Task: estimate the r2SCAN ΔSCF on r2SCAN+rVV10 geometries result for a surface Cu atom (bonded to 9 Cu, and to Mo of the adsorbate; 0.2 Å below the adsorbate-free surface's top heavy atom) beside the adsorbed product of the step MoF6 → MoF5* + F* on pristine copper (111) substrate (surface concentration Γ = 1.14 nm⁻²) (remark: its lab check passed, but had no case like this; may be in another magnetic state; the product may have lower forms).
Answer: Cu 2p3/2 core-level binding energy relative to E_F (calibrated against one experimental peak) 932.47 eV, ΔBE(Cu 2p3/2) vs. the substrate peak -0.34 eV, initial-state Cu 2p3/2 chemical shift referenced to the substrate signal 0.10 eV and core-hole screening contribution to the Cu 2p3/2 BE shift relative to the substrate signal -0.44 eV